Computed values

crystal	system	theory	remark	result
the transition state of the gas-phase ligand exchange Rh(acac)3 + BH3 → RhH(acac)2 + BH2OC(CH3)(CHC(CH3)(O))	singlet path, step 1 of 2; acac: acetylacetonate	ωB97X-D3(BJ)	-	Rh-O distance (bond that the reaction breaks) 2.05 Å; Rh-O Mayer bond order (bond that the reaction breaks) 0.58; B-H distance (bond that the reaction breaks) 1.23 Å; B-H Mayer bond order (bond that the reaction breaks) 0.82; Rh-H distance (bond that the reaction forms) 2.26 Å; Rh-H Mayer bond order (bond that the reaction forms) 0.16
the gas-phase ligand exchange Rh(acac)(cod) + BH3 → RhH(cod) + BH2OC(CH3)(CHC(CH3)(O))	acac: acetylacetonate, cod: 1,5-cyclooctadiene	ωB97X-D3(BJ)	-	Rh-O distance (reacting bond in the first reactant) 2.05 Å; Rh-O Mayer bond order (reacting bond in the first reactant) 0.70; Hirshfeld charge on the Rh in the first reactant 0.34 e; B-H distance (reacting bond in the second reactant) 1.20 Å; B-H Mayer bond order (reacting bond in the second reactant) 0.98; Hirshfeld charge on the B in the second reactant 0.18 e
gas-phase reaction RhCl₃ + CH₃OH → Rh(CH₃O)Cl₂ + HCl	-	ωB97X-D3(BJ)	-	Rh-O distance (new bond in the first product) 1.79 Å; Rh-O Mayer bond order (new bond in the first product) 1.03; Hirshfeld charge on the Rh in the first product 0.48 e; H-Cl distance (new bond in the second product) 1.28 Å; H-Cl Mayer bond order (new bond in the second product) 0.99
gas-phase protolysis Rh(acac)3 + CH3OH → Rh(CH3O)(acac)2 + Hacac	Hacac: acetylacetone (enol), acac: acetylacetonate	ωB97X-D3(BJ)	-	Rh-O distance (reacting bond in the first reactant) 2.00 Å; Rh-O Mayer bond order (reacting bond in the first reactant) 1.11; Hirshfeld charge on the Rh in the first reactant 0.56 e; H-O distance (reacting bond in the second reactant) 0.96 Å; H-O Mayer bond order (reacting bond in the second reactant) 0.98
gas-phase ligand exchange Rh(acac)3 + AlH3 → RhH(acac)2 + AlH2(acac)	acac: acetylacetonate	ωB97X-D3(BJ)	-	Rh-O distance (reacting bond in the first reactant) 2.00 Å; Rh-O Mayer bond order (reacting bond in the first reactant) 1.11; Hirshfeld charge on the Rh in the first reactant 0.56 e; Al-H distance (reacting bond in the second reactant) 1.59 Å; Al-H Mayer bond order (reacting bond in the second reactant) 0.95; Hirshfeld charge on the Al in the second reactant 0.49 e
transition state of the gas-phase protolysis Rh(acac)3 + HI → Rh(acac)2I + Hacac	singlet path; Hacac: acetylacetone (enol), acac: acetylacetonate	ωB97X-D3(BJ)	-	Rh-O distance (breaking bond) 2.08 Å; Rh-O Mayer bond order (breaking bond) 0.53; H-I distance (breaking bond) 2.22 Å; H-I Mayer bond order (breaking bond) 0.25; Rh-I distance (forming bond) 3.46 Å; Rh-I Mayer bond order (forming bond) 0.29
gaseous Rh(acac)(C4H6)	name: (acetylacetonato)(butadiene)rhodium	ωB97X-D3(BJ)	-	Rh-O distance (center to ligand) 2.044 Å; shortest Rh-C distance (center to ligand) 2.068 Å; longest Rh-C distance (center to ligand) 2.110 Å; C4H6-Rh-O angle 135 degrees; O-Rh-O angle 90 degrees
gaseous Rh(dmae)⁻	quartet, anion of: (2-dimethylaminoethoxo)rhodium	ωB97X-D3(BJ)	a ground state's spin is unsure	Rh-O distance 2.098 Å; Rh-N distance 2.360 Å; N-Rh-O angle 80 degrees
transition state of the gas-phase protolysis Rh(acac)3 + CH3OH → Rh(CH3O)(acac)2 + Hacac	singlet path; Hacac: acetylacetone (enol), acac: acetylacetonate	ωB97X-D3(BJ)	-	Rh-O distance (breaking bond) 2.11 Å; Rh-O Mayer bond order (breaking bond) 0.26; H-O distance (breaking bond) 2.60 Å; H-O Mayer bond order (breaking bond) 0.00; Rh-O distance (forming bond) 1.95 Å; Rh-O Mayer bond order (forming bond) 0.83
the gas-phase protolysis Rh(acac)(cod) + HI → Rh(cod)I + Hacac	Hacac: acetylacetone (enol), acac: acetylacetonate, cod: 1,5-cyclooctadiene	ωB97X-D3(BJ)	-	Rh-O distance (reacting bond in the first reactant) 2.05 Å; Rh-O Mayer bond order (reacting bond in the first reactant) 0.70; Hirshfeld charge on the Rh in the first reactant 0.34 e; H-I distance (reacting bond in the second reactant) 1.61 Å; H-I Mayer bond order (reacting bond in the second reactant) 0.99
gas-phase silylation Rh(acac)(cod) + Si2H6 → Rh(SiH3)(cod) + SiH3OC(CH3)(CHC(CH3)(O))	acac: acetylacetonate, cod: 1,5-cyclooctadiene	ωB97X-D3(BJ)	-	Rh-O distance (reacting bond in the first reactant) 2.05 Å; Rh-O Mayer bond order (reacting bond in the first reactant) 0.70; Hirshfeld charge on the Rh in the first reactant 0.34 e; Si-Si distance (reacting bond in the second reactant) 2.33 Å; Si-Si Mayer bond order (reacting bond in the second reactant) 0.95; Hirshfeld charge on the Si at the reaction site in the second reactant 0.2 e
gas-phase protolysis Rh(cod)Cp + HCOOH → Rh(HCOO)(cod) + CpH	cod: 1,5-cyclooctadiene	ωB97X-D3(BJ)	-	Rh-O distance (new bond in the first product) 2.14 Å; Rh-O Mayer bond order (new bond in the first product) 0.78; Hirshfeld charge on the Rh in the first product 0.37 e; H-C distance (new bond in the second product) 1.11 Å; H-C Mayer bond order (new bond in the second product) 0.92
gaseous Rh(O2CH)3⁺	doublet, cation of: tris(formato)rhodium	ωB97X-D3(BJ)	-	Rh-O distance (center to ligand) 1.999 Å; smallest O-Rh-O angle 65 degrees; largest O-Rh-O angle 167 degrees
gaseous Rh(thd)⁺	doublet, cation of: (2,2,6,6-tetramethyl-3,5-heptanedionato)rhodium	ωB97X-D3(BJ)	-	Rh-O distance (center to ligand) 1.903 Å; O-Rh-O angle 98 degrees
gaseous RhOI	name: iodooxorhodium	ωB97X-D3(BJ)	-	Rh-O distance 1.652 Å; Rh-I distance 2.502 Å; I-Rh-O angle 120 degrees
the transition state of the gas-phase ligand exchange Rh(acac)(cod) + SiH2Cl2 → Rh(cod)Cl + SiH2ClOC(CH3)(CHC(CH3)(O))	singlet path; acac: acetylacetonate, cod: 1,5-cyclooctadiene	ωB97X-D3(BJ)	-	Rh-O distance (breaking bond) 2.13 Å; Rh-O Mayer bond order (breaking bond) 0.31; Si-Cl distance (breaking bond) 2.29 Å; Si-Cl Mayer bond order (breaking bond) 0.73; Rh-Cl distance (forming bond) 2.45 Å; Rh-Cl Mayer bond order (forming bond) 0.49
transition state of the gas-phase protolysis Rh(acac)(cod) + HI → Rh(cod)I + Hacac	singlet path; Hacac: acetylacetone (enol), acac: acetylacetonate, cod: 1,5-cyclooctadiene	ωB97X-D3(BJ)	-	Rh-O distance (breaking bond) 2.09 Å; Rh-O Mayer bond order (breaking bond) 0.54; H-I distance (breaking bond) 1.98 Å; H-I Mayer bond order (breaking bond) 0.51; Rh-I distance (forming bond) 3.63 Å; Rh-I Mayer bond order (forming bond) 0.14
the reactant complex of the gas-phase ligand exchange Rh(acac)(cod) + BH3 → RhH(cod) + BH2OC(CH3)(CHC(CH3)(O))	singlet; acac: acetylacetonate, cod: 1,5-cyclooctadiene	ωB97X-D3(BJ)	-	Rh-O distance (bond that the reaction breaks) 2.11 Å; Rh-O Mayer bond order (bond that the reaction breaks) 0.61; B-H distance (bond that the reaction breaks) 1.23 Å; B-H Mayer bond order (bond that the reaction breaks) 0.92; Rh-H distance (bond that the reaction forms) 2.36 Å; Rh-H Mayer bond order (bond that the reaction forms) 0.05
gaseous RhOI⁺	quartet, cation of: iodooxorhodium	ωB97X-D3(BJ)	a ground state's spin is unsure	Rh-O distance 1.654 Å; Rh-I distance 2.487 Å; I-Rh-O angle 102 degrees
gas-phase protolysis Rh(acac)(cod) + CH3OH → Rh(CH3O)(cod) + Hacac	Hacac: acetylacetone (enol), acac: acetylacetonate, cod: 1,5-cyclooctadiene	ωB97X-D3(BJ)	-	Rh-O distance (new bond in the first product) 1.97 Å; Rh-O Mayer bond order (new bond in the first product) 0.61; Hirshfeld charge on the Rh in the first product 0.34 e; H-O distance (new bond in the second product) 1.01 Å; H-O Mayer bond order (new bond in the second product) 0.86
gas-phase ligand exchange Rh(C2H4)2(acac) + BH3 → RhH(C2H4)2 + BH2OC(CH3)(CHC(CH3)(O))	acac: acetylacetonate	ωB97X-D3(BJ)	-	Rh-O distance (reacting bond in the first reactant) 2.05 Å; Rh-O Mayer bond order (reacting bond in the first reactant) 0.72; Hirshfeld charge on the Rh in the first reactant 0.36 e; B-H distance (reacting bond in the second reactant) 1.20 Å; B-H Mayer bond order (reacting bond in the second reactant) 0.98; Hirshfeld charge on the B in the second reactant 0.18 e